crystal  space group  experimental value  theory  result
L21 GaCoFe2  #225  saturation moment per atom 1.27 μB (L2_1)  r²SCAN  net magnetic moment μ 1.81 Bohr magnetons per atom
AlYO3  #62  density 5.35 g/cm³ (orthorhombic perovskite)  r²SCAN  density 5.35 g/cm3; E_compound − E_competing phases -2 meV atom⁻¹; atomization energy per atom 6.89 eV per atom